Calculated properties

FeCo7 (#187), (11-20) facet, 6.1 Å film
functional: r²SCAN
work function φ: 4.3 eV

HfCo8 (I4/mmm), Ir substituting for Co (next to 10 Co and 2 Hf), 1 in 24
functional: GGA-PBEsol
average DOS within approximately ±0.4 eV of the Fermi level: 1.089 states/eV per atom
spin polarization near E_F: -55.20 %
total magnetic moment per cell: 32.08 μB
largest local spin magnetic moment μ_spin: 1.534 μB

TaW3S5Se3 (#1)
functional: r2SCAN+D3(BJ)
unit cell dimension a: 3.258 Å
b: 5.643 Å
c-axis length: 12.96 Å

Ti2NbRh3 (P4/mmm), neutral Rh-on-Ti antisite, 24-atom cell
functional: r²SCAN
average nearest-neighbor outward relaxation at the defect site: 0.051 Å
maximum atomic displacement in the host lattice: 0.164 Å

YScCS (P63mc), (11-20) surface, 5.3 Å film
functional: r²SCAN
surface energy per unit area: 1.7 J m-2

MgCdSe2 (#166), (11-20) facet, 7.9 Å film
functional: GGA-PBEsol
surface energy per unit area: 0.6 J m-2

Ba2SrMg3O6 (#5)
functional: SevenNet-0 (machine-learned potential)
shear sound speed (polycrystalline): 2.938 km/s
Debye temperature from elastic wave velocities: 379.3 K

Hf3TaNb2C6 (#12), (010) facet, 9.6 Å film
functional: GGA-PBEsol
surface energy per unit area: 3.6 J m-2

RbSb2Se4 (#2), (001) facet, 9.3 Å film
functional: r2SCAN+D3(BJ)-ATM
calculated band gap: 2.0 eV

α-Gd2S3, (001) facet, 15.1 Å film
functional: HSE12
largest local spin magnetic moment μ_spin: 7.027 μB

Mg3ZrCu4 (#166), neutral Zr-on-Mg antisite (14-fold site), 32-atom cell
functional: mBEEF
average DOS within approximately ±0.4 eV of the Fermi level: 0.458 states/eV per atom

Ta2Cr2O11 (#166)
functional: LDA+U
remark: doubtful
reciprocal of the direction-averaged inverse hole effective mass: 2.061 m_0

RuCoNi2Al4 (#123), Ir-on-Ru substitution, 1 in 4
functional: GGA-PBEsol
substitutional energy: -0.3 eV

Pd7Ag6 (#166), (10-11) facet, 8.8 Å film
functional: GGA-PBEsol
average DOS within approximately ±0.2 eV of the Fermi level: 0.705 states/eV per atom

PdAu3Cu2In3 (#189), neutral B interstitial, 27-atom cell, from the pure elements
functional: PET-MAD-S 1.6 (machine-learned potential)
E_f: 1.5 eV

Mg2ScSn3 (Cmmm), (010) surface, 14.3 Å film
functional: DFT-LDA
work function φ: 4.0 eV

K7NaO4 (#44)
functional: HSE
average distance between Na and its 3 nearest neighbours: 2.398 Å

Hf2Co7NiGa6 (#42)
functional: r²SCAN
spectral reflectance at 589 nm: 50.57 %
index of refraction at 589 nm: 3.493
extinction coefficient k at 589 nm: 2.842
index of refraction at 193 nm: 2.009
extinction coefficient k at 193 nm: 2.184

pseudobrookite-type Al2TiO5, W-on-Ti substitution, 1 in 6
functional: r²SCAN
total magnetic moment per cell: 2 μB

Cs4HgP2 (#166), (11-20) facet, 12.2 Å film
functional: r²SCAN
valence band maximum below the vacuum level: 2.1 eV

Ba2SrFeSn2O9 (P3m1)
functional: HISS
remark: doubtful: the cell and its end members may not have kept one structure
alloy formation enthalpy from the P-3m1 parent compounds Sr3FeSn2O9 and Ba3FeSn2O9: 2.222 meV/atom

Pt6Ni5Al (#12), (100) facet, 19.4 Å film
functional: HSE
magnetization M: 0.6 Bohr magnetons per atom

Nb4B2SnS (P-6m2)
functional: r²SCAN
remark: doubtful: the average over energy may be far from the value at the Fermi level itself, and can even change the other way
average DOS within approximately ±0.4 eV of the Fermi level: 0.380 states/eV per atom

Mo2C (P-31m), (10-10) surface, 13.5 Å film
functional: r²SCAN
average DOS within approximately ±0.2 eV of the Fermi level: 0.691 states/eV per atom